Relaxed structures from a DFT study of interstitial V at the Lomer edge dislocation in Si (Fd-3m)

They can include metastable forms and reference structures, such as a clean host or a free molecule. Learned potentials proposed many of the starting structures, and made any amorphous part.

The defect in the dipole's cell (Si560V, charge +2, net moment 3 μB), relaxed in r2SCAN:
561
Lattice="19.118 -19.3038 -1.9265 19.1181 19.3038 1.9234 0 0 15.3992" pbc="T T T"
Si 19.199 -17.252 -0.001
Si 21.215 -15.866 -0.002
Si 17.391 -15.841 -0.001
Si 15.898 -11.679 0.001
Si 19.63 -11.74 -0.001
Si 23.469 -11.734 -0.002
Si 12.133 -11.531 0.025
Si 25.449 -10.37 -0.002
Si 10.193 -10.282 -0.003
Si 14.064 -10.279 0.004
Si 17.787 -10.317 -0.001
Si 21.553 -10.345 -0.002
Si 8.272 -6.466 0.001
Si 12.113 -6.468 0
Si 15.825 -6.307 -0.001
Si 19.528 -6.195 -0.002
Si 23.394 -6.168 -0.002
Si 27.35 -6.038 -0.002
Si 31.276 -6.038 -0.002
Si 10.193 -5.234 -0.001
Si 6.489 -5.018 0
Si 13.898 -5.02 -0.001
Si 17.578 -4.814 -0.002
Si 21.393 -4.809 -0.002
Si 25.288 -4.742 -0.002
Si 33.337 -4.744 -0.002
Si 29.313 -4.577 -0.002
Si 9.002 -1.242 -0.001
Si 11.383 -1.243 0
Si 5.411 -0.764 0
Si 14.972 -0.765 -0.001
Si 1.542 -0.71 0
Si 18.842 -0.713 -0.001
Si 22.708 -0.677 -0.002
Si 35.909 -0.672 -0.003
Si 31.977 -0.563 -0.002
Si 26.638 -0.546 -0.002
Si 18.852 -18.594 1.925
Si 17.582 -14.487 1.924
Si 21.396 -14.497 1.923
Si 19.534 -13.106 1.923
Si 23.396 -13.135 1.923
Si 15.831 -12.992 1.925
Si 10.192 -9.006 1.927
Si 14.053 -9 1.93
Si 17.784 -8.982 1.924
Si 21.551 -8.955 1.923
Si 25.448 -8.935 1.923
Si 29.312 -8.928 1.923
Si 8.262 -7.74 1.925
Si 12.126 -7.744 1.923
Si 15.899 -7.617 1.926
Si 19.628 -7.561 1.923
Si 23.47 -7.569 1.923
Si 27.375 -7.485 1.923
Si 10.192 -3.99 1.925
Si 6.582 -3.719 1.925
Si 13.803 -3.72 1.924
Si 17.384 -3.46 1.924
Si 21.209 -3.44 1.923
Si 25.159 -3.343 1.92
Si 33.469 -3.348 1.923
Si 29.318 -3.116 1.922
Si 8.504 -2.475 1.924
Si 11.881 -2.476 1.925
Si 4.985 -2.096 1.925
Si 15.399 -2.097 1.923
Si 19.194 -2.054 1.924
Si 23.051 -2.025 1.924
Si 35.571 -2.023 1.923
Si 27.061 -1.899 1.922
Si 31.57 -1.904 1.925
Si 7.938 1.896 1.924
Si 12.446 1.895 1.924
Si 3.938 2.021 1.925
Si 16.448 2.019 1.924
Si 20.306 2.05 1.924
Si 24.099 2.08 1.923
Si 34.523 2.094 1.923
Si 31.004 2.465 1.921
Si 10.192 3.111 1.924
Si 6.043 3.344 1.924
Si 14.341 3.342 1.925
Si 18.288 3.437 1.925
Si 22.115 3.459 1.931
Si 25.68 3.725 1.943
Si 32.926 3.721 1.93
Si 29.344 4.016 1.932
Si 8.257 7.483 1.924
Si 12.129 7.482 1.924
Si 16.033 7.569 1.925
Si 19.873 7.564 1.926
Si 27.38 7.752 1.938
Si 10.193 8.926 1.924
Si 14.054 8.934 1.924
Si 17.949 8.958 1.924
Si 21.707 8.999 1.928
Si 25.456 9.019 1.919
Si 23.68 12.998 1.924
Si 16.112 13.135 1.925
Si 19.975 13.111 1.924
Si 18.111 14.498 1.924
Si 21.926 14.49 1.924
Si 27.642 2.429 2.004
Si 23.603 7.649 1.95
Si 19.203 -17.251 3.849
Si 21.218 -15.866 3.848
Si 17.396 -15.842 3.849
Si 15.896 -11.679 3.849
Si 19.63 -11.74 3.848
Si 23.469 -11.733 3.848
Si 25.449 -10.369 3.848
Si 14.053 -10.293 3.848
Si 17.786 -10.318 3.849
Si 21.553 -10.345 3.848
Si 12.113 -6.469 3.848
Si 19.528 -6.195 3.848
Si 23.395 -6.166 3.846
Si 27.35 -6.037 3.847
Si 31.276 -6.037 3.847
Si 10.193 -5.235 3.849
Si 6.489 -5.019 3.849
Si 13.897 -5.021 3.848
Si 17.578 -4.814 3.849
Si 21.393 -4.808 3.848
Si 25.289 -4.74 3.847
Si 33.337 -4.743 3.849
Si 29.312 -4.576 3.849
Si 9.002 -1.242 3.849
Si 11.383 -1.243 3.849
Si 5.411 -0.764 3.85
Si 14.972 -0.765 3.849
Si 1.543 -0.711 3.85
Si 18.842 -0.712 3.848
Si 22.711 -0.674 3.848
Si 35.91 -0.671 3.847
Si 26.645 -0.56 3.848
Si 31.977 -0.557 3.849
Si 7.545 0.547 3.849
Si 12.839 0.546 3.849
Si 3.604 0.669 3.85
Si 16.78 0.667 3.849
Si 34.105 0.764 3.85
Si 10.192 4.572 3.849
Si 6.169 4.741 3.849
Si 14.215 4.739 3.849
Si 18.106 4.806 3.85
Si 8.231 6.036 3.849
Si 12.153 6.035 3.849
Si 16.105 6.168 3.849
Si 17.954 10.347 3.85
Si 25.459 10.299 3.85
Si 14.056 10.368 3.849
Si 16.035 11.733 3.849
Si 23.611 11.684 3.846
Si 12.129 11.819 3.849
Si 22.118 15.845 3.849
Si 18.294 15.866 3.849
Si 20.309 17.251 3.848
Si 12.126 -11.553 3.851
Si 10.197 -10.286 3.852
Si 8.272 -6.467 3.851
Si 15.825 -6.308 3.851
Si 20.651 0.708 3.85
Si 24.52 0.758 3.857
Si 28.148 1.197 3.915
Si 30.528 1.24 3.858
Si 21.92 4.815 3.854
Si 25.613 5.04 3.862
Si 33.021 5.024 3.852
Si 29.3 5.256 3.863
Si 19.968 6.196 3.85
Si 23.67 6.309 3.854
Si 27.387 6.489 3.864
Si 31.238 6.47 3.852
Si 21.719 10.329 3.854
Si 19.873 11.746 3.85
Si 18.853 -18.594 5.773
Si 17.584 -14.486 5.773
Si 21.397 -14.497 5.773
Si 19.535 -13.106 5.773
Si 23.397 -13.135 5.773
Si 15.833 -12.991 5.774
Si 10.195 -9.003 5.774
Si 14.048 -9.009 5.774
Si 17.783 -8.983 5.774
Si 21.551 -8.954 5.772
Si 25.448 -8.935 5.772
Si 29.312 -8.928 5.772
Si 8.261 -7.743 5.774
Si 12.128 -7.742 5.774
Si 15.894 -7.623 5.774
Si 19.628 -7.561 5.773
Si 23.47 -7.568 5.772
Si 27.375 -7.485 5.772
Si 10.193 -3.99 5.774
Si 6.582 -3.719 5.774
Si 13.802 -3.722 5.774
Si 17.385 -3.459 5.773
Si 21.21 -3.438 5.773
Si 25.158 -3.345 5.772
Si 33.467 -3.346 5.773
Si 29.316 -3.114 5.773
Si 8.504 -2.475 5.774
Si 11.882 -2.476 5.774
Si 4.986 -2.096 5.775
Si 15.399 -2.098 5.773
Si 19.195 -2.053 5.774
Si 23.053 -2.024 5.775
Si 35.571 -2.022 5.773
Si 27.058 -1.904 5.778
Si 31.57 -1.9 5.775
Si 7.939 1.896 5.774
Si 12.445 1.895 5.774
Si 3.94 2.021 5.775
Si 16.444 2.02 5.774
Si 20.299 2.052 5.774
Si 24.093 2.097 5.776
Si 34.53 2.097 5.773
Si 27.621 2.49 5.793
Si 31.01 2.482 5.78
Si 10.192 3.111 5.774
Si 6.044 3.344 5.774
Si 14.339 3.342 5.774
Si 18.284 3.436 5.774
Si 22.107 3.458 5.777
Si 25.69 3.717 5.776
Si 32.935 3.722 5.776
Si 29.318 3.991 5.778
Si 8.257 7.483 5.774
Si 12.129 7.482 5.774
Si 16.034 7.569 5.774
Si 19.875 7.564 5.775
Si 23.61 7.628 5.776
Si 27.379 7.763 5.786
Si 10.193 8.926 5.774
Si 14.054 8.934 5.774
Si 17.95 8.957 5.774
Si 21.718 8.986 5.773
Si 25.451 9.016 5.775
Si 23.681 12.997 5.772
Si 16.112 13.135 5.774
Si 19.975 13.111 5.775
Si 18.111 14.498 5.775
Si 21.927 14.489 5.773
Si 19.204 -17.251 7.698
Si 21.218 -15.866 7.698
Si 17.396 -15.842 7.697
Si 15.896 -11.679 7.698
Si 19.63 -11.739 7.698
Si 23.469 -11.733 7.697
Si 12.126 -11.552 7.697
Si 25.449 -10.369 7.697
Si 10.197 -10.286 7.697
Si 14.053 -10.292 7.699
Si 17.786 -10.318 7.699
Si 21.553 -10.344 7.698
Si 8.272 -6.467 7.698
Si 12.113 -6.469 7.699
Si 15.825 -6.307 7.696
Si 19.528 -6.194 7.698
Si 23.394 -6.167 7.697
Si 27.35 -6.037 7.697
Si 31.276 -6.037 7.697
Si 10.193 -5.234 7.699
Si 6.489 -5.019 7.699
Si 13.897 -5.021 7.7
Si 17.578 -4.814 7.697
Si 21.393 -4.807 7.698
Si 25.288 -4.742 7.697
Si 33.337 -4.743 7.697
Si 29.312 -4.576 7.697
Si 9.002 -1.242 7.699
Si 11.383 -1.244 7.699
Si 5.412 -0.764 7.7
Si 14.972 -0.765 7.698
Si 1.543 -0.711 7.699
Si 18.842 -0.712 7.698
Si 22.714 -0.67 7.698
Si 35.909 -0.669 7.697
Si 26.657 -0.548 7.697
Si 31.971 -0.548 7.697
Si 7.545 0.547 7.699
Si 12.839 0.546 7.699
Si 3.605 0.669 7.7
Si 16.779 0.668 7.698
Si 20.651 0.708 7.698
Si 24.524 0.761 7.698
Si 34.103 0.764 7.697
Si 28.128 1.231 7.697
Si 30.51 1.238 7.697
Si 10.192 4.572 7.699
Si 6.17 4.741 7.699
Si 14.214 4.739 7.699
Si 18.106 4.807 7.699
Si 21.921 4.818 7.698
Si 25.603 5.028 7.698
Si 33.023 5.027 7.697
Si 29.317 5.248 7.697
Si 8.231 6.036 7.699
Si 12.153 6.035 7.699
Si 16.105 6.167 7.699
Si 19.969 6.196 7.699
Si 23.673 6.311 7.698
Si 27.39 6.471 7.698
Si 31.24 6.475 7.698
Si 17.954 10.347 7.699
Si 21.722 10.322 7.698
Si 25.453 10.303 7.698
Si 14.056 10.369 7.699
Si 16.035 11.733 7.699
Si 19.875 11.742 7.699
Si 23.608 11.686 7.698
Si 12.129 11.819 7.699
Si 22.119 15.844 7.698
Si 18.294 15.868 7.699
Si 20.31 17.25 7.698
Si 18.852 -18.594 9.623
Si 17.582 -14.487 9.622
Si 21.396 -14.497 9.623
Si 19.534 -13.106 9.622
Si 23.396 -13.135 9.622
Si 15.831 -12.992 9.623
Si 10.192 -9.006 9.622
Si 14.053 -9 9.617
Si 17.784 -8.982 9.623
Si 21.552 -8.954 9.623
Si 25.448 -8.935 9.622
Si 29.312 -8.928 9.622
Si 8.262 -7.74 9.624
Si 12.126 -7.744 9.625
Si 15.899 -7.617 9.622
Si 19.629 -7.561 9.623
Si 23.471 -7.568 9.623
Si 27.375 -7.484 9.622
Si 10.192 -3.99 9.623
Si 6.582 -3.718 9.624
Si 13.803 -3.72 9.624
Si 17.385 -3.46 9.623
Si 21.21 -3.438 9.623
Si 25.158 -3.345 9.622
Si 33.467 -3.345 9.622
Si 29.316 -3.114 9.622
Si 8.504 -2.475 9.624
Si 11.882 -2.476 9.624
Si 4.986 -2.096 9.624
Si 15.399 -2.096 9.623
Si 19.194 -2.054 9.623
Si 23.053 -2.024 9.621
Si 35.571 -2.022 9.621
Si 27.058 -1.903 9.617
Si 31.57 -1.9 9.619
Si 7.939 1.896 9.624
Si 12.445 1.895 9.624
Si 3.94 2.021 9.624
Si 16.444 2.02 9.623
Si 20.299 2.052 9.622
Si 24.092 2.097 9.62
Si 34.53 2.097 9.62
Si 27.621 2.49 9.602
Si 31.01 2.482 9.615
Si 10.192 3.111 9.624
Si 6.044 3.344 9.624
Si 14.339 3.342 9.624
Si 18.284 3.436 9.623
Si 22.107 3.458 9.62
Si 25.691 3.717 9.619
Si 32.935 3.721 9.619
Si 29.318 3.991 9.617
Si 8.257 7.483 9.624
Si 12.129 7.482 9.624
Si 16.034 7.569 9.624
Si 19.875 7.564 9.622
Si 23.61 7.628 9.619
Si 27.379 7.763 9.609
Si 10.192 8.926 9.624
Si 14.054 8.934 9.624
Si 17.95 8.957 9.624
Si 21.718 8.986 9.623
Si 25.451 9.016 9.621
Si 23.681 12.997 9.623
Si 16.112 13.135 9.624
Si 19.975 13.111 9.622
Si 18.11 14.498 9.623
Si 21.927 14.489 9.624
Si 19.199 -17.251 11.548
Si 21.215 -15.866 11.547
Si 17.391 -15.841 11.547
Si 15.898 -11.679 11.546
Si 19.63 -11.74 11.547
Si 23.469 -11.734 11.547
Si 12.133 -11.532 11.524
Si 25.449 -10.369 11.547
Si 14.064 -10.279 11.543
Si 17.787 -10.317 11.548
Si 21.553 -10.345 11.547
Si 8.272 -6.466 11.548
Si 12.114 -6.468 11.548
Si 15.825 -6.307 11.548
Si 19.528 -6.194 11.548
Si 23.395 -6.166 11.548
Si 27.35 -6.037 11.547
Si 31.276 -6.037 11.548
Si 10.193 -5.234 11.549
Si 6.489 -5.018 11.549
Si 13.898 -5.02 11.549
Si 17.578 -4.814 11.548
Si 21.393 -4.808 11.547
Si 25.289 -4.74 11.548
Si 33.337 -4.743 11.546
Si 29.312 -4.576 11.546
Si 9.002 -1.242 11.548
Si 11.383 -1.243 11.549
Si 5.412 -0.764 11.549
Si 14.972 -0.765 11.548
Si 1.543 -0.71 11.549
Si 18.842 -0.712 11.548
Si 22.711 -0.674 11.548
Si 35.91 -0.671 11.546
Si 26.645 -0.56 11.547
Si 31.977 -0.557 11.546
Si 7.545 0.547 11.549
Si 12.839 0.546 11.548
Si 3.604 0.669 11.549
Si 16.78 0.668 11.548
Si 20.651 0.708 11.545
Si 24.52 0.759 11.539
Si 34.105 0.764 11.544
Si 28.148 1.197 11.48
Si 30.529 1.239 11.538
Si 10.192 4.572 11.549
Si 6.169 4.741 11.549
Si 14.215 4.739 11.549
Si 18.106 4.806 11.548
Si 21.92 4.816 11.543
Si 25.613 5.04 11.533
Si 33.021 5.024 11.542
Si 29.3 5.256 11.531
Si 8.231 6.036 11.549
Si 12.153 6.035 11.549
Si 16.105 6.168 11.549
Si 19.968 6.196 11.547
Si 23.67 6.309 11.541
Si 27.386 6.489 11.531
Si 31.238 6.47 11.543
Si 17.953 10.348 11.548
Si 21.719 10.329 11.542
Si 25.458 10.299 11.546
Si 14.056 10.369 11.549
Si 16.035 11.734 11.549
Si 19.872 11.747 11.547
Si 23.611 11.684 11.549
Si 12.129 11.819 11.549
Si 22.118 15.845 11.548
Si 18.294 15.867 11.548
Si 20.309 17.251 11.548
Si 10.193 -10.282 11.552
Si 27.642 2.43 13.389
Si 23.603 7.65 13.444
Si 18.85 -18.594 13.473
Si 17.587 -14.489 13.473
Si 21.397 -14.498 13.472
Si 19.536 -13.106 13.473
Si 23.397 -13.135 13.472
Si 15.841 -12.988 13.473
Si 10.192 -9.001 13.474
Si 14.051 -9.003 13.473
Si 17.783 -8.982 13.473
Si 21.551 -8.955 13.472
Si 25.448 -8.935 13.472
Si 29.312 -8.928 13.472
Si 8.261 -7.737 13.474
Si 12.127 -7.741 13.473
Si 15.896 -7.618 13.473
Si 19.628 -7.561 13.472
Si 23.47 -7.569 13.472
Si 27.375 -7.485 13.472
Si 10.193 -3.989 13.474
Si 6.583 -3.718 13.474
Si 13.803 -3.72 13.474
Si 17.385 -3.459 13.473
Si 21.209 -3.439 13.473
Si 25.159 -3.343 13.474
Si 33.469 -3.348 13.472
Si 29.318 -3.116 13.473
Si 8.504 -2.474 13.473
Si 11.882 -2.475 13.474
Si 4.985 -2.096 13.474
Si 15.399 -2.096 13.473
Si 19.195 -2.054 13.473
Si 23.052 -2.025 13.472
Si 35.571 -2.022 13.471
Si 27.062 -1.899 13.473
Si 31.57 -1.904 13.47
Si 7.938 1.896 13.474
Si 12.446 1.895 13.474
Si 3.938 2.021 13.474
Si 16.448 2.019 13.473
Si 20.306 2.049 13.472
Si 24.098 2.08 13.473
Si 34.523 2.095 13.471
Si 31.004 2.465 13.475
Si 10.192 3.112 13.474
Si 6.043 3.344 13.474
Si 14.341 3.342 13.474
Si 18.288 3.437 13.472
Si 22.115 3.459 13.466
Si 25.68 3.724 13.452
Si 32.926 3.721 13.465
Si 29.344 4.017 13.462
Si 8.256 7.483 13.474
Si 12.129 7.482 13.474
Si 16.033 7.569 13.473
Si 19.873 7.564 13.471
Si 27.38 7.752 13.457
Si 10.192 8.926 13.474
Si 14.054 8.934 13.474
Si 17.949 8.958 13.473
Si 21.706 8.999 13.468
Si 25.456 9.02 13.476
Si 23.68 12.999 13.472
Si 16.112 13.135 13.474
Si 19.975 13.111 13.473
Si 18.11 14.498 13.473
Si 21.926 14.49 13.473
Si 7.545 0.547 15.399
Si 12.84 0.546 15.398
Si 3.604 0.669 15.399
Si 16.781 0.668 15.398
Si 20.651 0.708 15.398
Si 24.517 0.756 15.398
Si 34.102 0.764 15.397
Si 28.149 1.21 15.397
Si 30.524 1.231 15.397
V 27.518 3.817 15.397
Si 10.192 4.572 15.399
Si 6.17 4.74 15.399
Si 14.214 4.739 15.399
Si 18.102 4.804 15.398
Si 21.903 4.801 15.398
Si 33.042 5.007 15.397
Si 25.482 5.096 15.397
Si 29.414 5.33 15.397
Si 8.231 6.036 15.399
Si 12.153 6.035 15.399
Si 16.103 6.168 15.399
Si 19.96 6.199 15.398
Si 23.581 6.381 15.397
Si 27.384 6.492 15.397
Si 31.331 6.54 15.397
Si 17.953 10.348 15.399
Si 21.72 10.328 15.398
Si 25.455 10.305 15.397
Si 14.056 10.368 15.399
Si 16.035 11.734 15.399
Si 19.873 11.745 15.398
Si 23.609 11.688 15.397
Si 12.129 11.819 15.398
Si 22.118 15.845 15.398
Si 18.294 15.867 15.398
Si 20.309 17.251 15.398
